## tetragonal Tl2CuAgS2 [P-4m2]
rVV10 results
remark: doubtful: the cell and its end members may not have kept one structure
mixing enthalpy with respect to P4/nmm TlCuS and P4/nmm TlAgS: 43.36 meV atom⁻¹